rhombohedral CuTe (space group R3m) by r²SCAN+SOC => density of states within about 0.2 eV of the Fermi energy 0.630 states/eV per atom
tetragonal LaNiRuSi2 (space group I-4m2) by BLYP => density of states within about 0.2 eV of the Fermi energy 0.582 states/eV per atom
tetragonal W2MoPt (space group P4/mmm) by DFT-HSE06 => density of states within about 0.2 eV of the Fermi energy 0.566 states/eV per atom, avg. Fermi velocity v_F 7.680 10⁵ m/s
cubic CoPdAs (space group F-43m), constrained to the RuPdAs lattice by DFT-HSE06 (remark: doubtful: the cells may be in different spin or electronic states, so their differences needn't come from the stated change) => density of states within about 0.2 eV of the Fermi energy 0.425 states/eV per atom